First-principles data

Calculations on Ti3PbBaO8 in Cm with GGA-PBEsol yield an effective mass of electrons of 2.12 m0.

With TASK, we obtain for CaAl2S4 in I422 an effective mass of electrons of 0.65 m0.

Calculations on Mg2Ba2P2O in P6_3/mmc with GGA-PBEsol yield an effective mass of electrons of 0.34 m0.

Calculations on HgCdZn2S3Se in Pm with r²SCAN yield an effective mass of electrons of 0.12 m0.

With PBEsol+D3, we obtain for Au2Al2Se3S in P1 an effective mass of electrons of 0.20 m0.

Calculations on Cd5HgS2Te4 in P3m1 with r²SCAN yield an effective mass of electrons of 0.08 m0.

Calculations on H4SnNI3 in R3 with GAM yield an effective mass of electrons of 0.94 m0.

With r2SCAN+D3(BJ), we obtain for Al2PBi in I-42d (remark: doubtful) an effective mass of electrons of 0.32 m0.

Calculations on Pb3SnS8 in R-3 with r²SCAN (remark: doubtful) yield an effective mass of electrons of 0.70 m0.

Calculations on Sr4AsBiO in I4mm with MGGAC yield an effective mass of electrons of 0.29 m0.

Calculations on TiZn2GeO6 in R3 with LDA yield an effective mass of electrons of 1.63 m0.

Calculations on Al2In2AsSb3 in P-4m2 with TM yield an effective mass of electrons of 0.06 m0.

With BLYP, we obtain for NaBrF2 in P6_3/mmc an effective mass of electrons of 0.91 m0.

With rVV10, we obtain for MoWSnS6 in Cm (remark: doubtful: the gap is so narrow that the bands may be inverted) an effective mass of electrons of 0.81 m0.

Calculations on Fr2TlScCl6 in Fm-3m with GGA-PBEsol yield an effective mass of electrons of 1.58 m0.

Calculations on ordered Ba0.25Sr0.75S in P4/mmm with MGGAC yield an effective mass of electrons of 0.45 m0.

With r²SCAN, we obtain for LiH3S2 in C2/m an effective mass of electrons of 0.53 m0.

With GGA-PBEsol, we obtain for NaBiZr2O6 in R3 an effective mass of electrons of 0.66 m0.

Calculations on ordered InSe0.75S0.25 in R3m with r2SCAN+D3(BJ) yield an effective mass of electrons of 0.14 m0.

Calculations on ZnCdMgSe2S in C2 with GGA-PBEsol yield an effective mass of electrons of 0.13 m0.

Calculations on Hf2Sn3S10 in P-3m1 with r2SCAN+D3(BJ) yield an effective mass of electrons of 0.54 m0.

Calculations on B5PAs3Sb in R3m with r²SCAN yield an effective mass of electrons of 0.31 m0.

Calculations on TiZrHfS6 in R3 with SCAN+rVV10 yield an effective mass of electrons of 0.70 m0.

Calculations on HgMg3S3Te in R3m with r²SCAN yield an effective mass of electrons of 0.17 m0.